Calculated properties

With r2SCAN-L, we obtain for a neutral Ir interstitial in BaIrRhB2 (space group I-4m2) (25-atom cell, from the pure elements) (remark: doubtful: it includes the strain energy of another functional's geometry) a defect formation energy of 0.23 eV.
With PET-OMat-S (machine-learned potential), we obtain for a neutral Mg vacancy (next to 2 Bi and 10 Mg) in Mg8Bi (space group I4/mmm) (72-atom cell, Mg-rich) a defect formation energy of 0.54 eV.
With PET-OMat-S (machine-learned potential), we obtain for a neutral Fe vacancy (V_Fe) (site 1 of 2) in Ga₆Fe₆Y (space group No. 71) (26-atom cell, chemical potentials of the pure elements) a defect formation energy of 1.72 eV.
Calculations on a neutral P vacancy (next to 3 Ti and 3 V) in TiV3C2P2 (space group P3m1) (32-atom cell, from the pure elements) with r²SCAN yield a defect formation energy of 2.48 eV.
Calculations on a neutral Al vacancy (V_Al) (site 4 of 6) in ordered AlAs₀.₃₇₅Sb₀.₆₂₅ (space group No. 6) (64-atom cell, chemical potentials of the pure elements) with optB86b-vdW (remark: doubtful: it includes the strain energy of another functional's geometry) yield a defect formation energy of 2.62 eV.
With PET-OMat-S (machine-learned potential), we obtain for a neutral Hf antisite on the Ru site (Hf_Ru) in AlRuCrHf (space group No. 216) (32-atom cell, chemical potentials of the pure elements) a defect formation energy of 3.08 eV.
Calculations on a neutral Ga vacancy (V_Ga) (site 2 of 3) in Ga₄Au₃PdBa₂ (space group No. 115) (30-atom cell, chemical potentials of the pure elements) with GGA-PBEsol yield a defect formation energy of 1.14 eV.
With r²SCAN, we obtain for a neutral La antisite on the Al site (La_Al) in Al₂La₆O (space group No. 225) (36-atom cell, chemical potentials of the pure elements) a defect formation energy of 1.83 eV.
With HSE, we obtain for a neutral Al self-interstitial (Alᵢ) in Al₅Ag₃ (space group No. 10) (32-atom supercell, Ag-rich conditions) (remark: doubtful: it includes the strain energy of another functional's geometry) a defect formation energy of 2.69 eV.
With r2SCAN+SOC, we obtain for a neutral Ag vacancy (next to 2 Ag, 6 In and 2 Sn) in Ag3In5Sn (space group Cm) (27-atom cell, from the pure elements) (remark: doubtful: it includes the strain energy of another functional's geometry) a defect formation energy of -0.03 eV.
Calculations on a neutral Al vacancy (next to 4 S) in AlPS2Se2 (space group P222) (24-atom cell, from the pure elements) with MACE-MPA-0 (machine-learned potential) (remark: doubtful: it includes the strain energy of another functional's geometry) yield a defect formation energy of 4.59 eV.
Calculations on a neutral W vacancy (V_W) (site 1 of 3) in RuW₅Ta₆ (space group No. 71) (24-atom cell, chemical potentials of the pure elements) with HSE (remark: doubtful: it includes the strain energy of another functional's geometry) yield a defect formation energy of 3.13 eV.
Calculations on a neutral Zr antisite on the Pd site (Zr_Pd) (8-fold site) in Pd₄ZrMg₃ (space group No. 123) (32-atom cell, chemical potentials of the pure elements) with GGA-PBEsol yield a defect formation energy of 2.86 eV.
With PBEsol+D4, we obtain for a neutral Np vacancy (V_Np) in NaCl-type NpN (32-atom supercell, N-rich conditions) a defect formation energy of 1.72 eV.
Calculations on a neutral Mg interstitial in MgZr3 (space group Pmmn) (32-atom cell, Mg-rich) with r²SCAN yield a defect formation energy of 3.20 eV.
Calculations on a neutral Cs self-interstitial (Csᵢ) in PdCsO₆I (space group No. 149) (27-atom cell, chemical potentials of the pure elements) with MACE-MPA-0 (machine-learned potential) yield a defect formation energy of -2.91 eV.